Computed values

| formula | space group | functional | arithmetic mean of the Voigt and Reuss shear moduli [GPa] | Young's modulus (Voigt–Reuss–Hill average) [GPa] | elastic stiffness c11 [GPa] | elastic stiffness c12 [GPa] | elastic stiffness c13 [GPa] | elastic stiffness c33 [GPa] |
|---|---|---|---|---|---|---|---|---|
| tetragonal Y<sub>2</sub>LaInO | No. 123 | SevenNet-l3i5 (machine-learned potential) | 28.63 | 77.17 | 120.6 | 77.68 | 60.11 | 123.7 |